orthorhombic HgCd2Te2Se [Cmc2_1, no. 36], CB electrons by HSE06 with spin–orbit coupling => peak thermoelectric power factor per relaxation time at room temperature 1.0 ×10¹⁰ W/(m K² s), peak thermoelectric power factor per relaxation time at 600 K 2.8 ×10¹⁰ W/(m K² s), peak thermoelectric power factor per relaxation time at 900 K 5.1 ×10¹⁰ W/(m K² s)
hexagonal Zr5Sn3B [P6_3/mcm, no. 193] by DFT-r2SCAN => compressive thermal stress along a per unit temperature rise in a fixed cell at room temperature 2.7 MPa/K, thermal pressure coefficient along the b axis at room temperature 2.7 MPa/K, thermal pressure coefficient along the c axis at room temperature 2.8 MPa/K
orthorhombic ordered CaTe0.8Se0.2 [Immm, no. 71] by r2SCAN with spin–orbit coupling => σ/τ (undoped, 900 K) 0.00020 ×10¹⁸ per Ω m s
delafossite CuRhO2 [R-3m], holes by HSE06 with spin–orbit coupling => 600 K Seebeck coefficient when doped to 1e+18 carriers per cubic centimeter 810 μV K⁻¹, 600 K Seebeck coefficient when doped to 1e+19 carriers per cubic centimeter 612 μV K⁻¹, 600 K Seebeck coefficient when doped to 1e+20 carriers per cubic centimeter 414 μV K⁻¹, 600 K Seebeck coefficient when doped to 1e+21 carriers per cubic centimeter 217 μV K⁻¹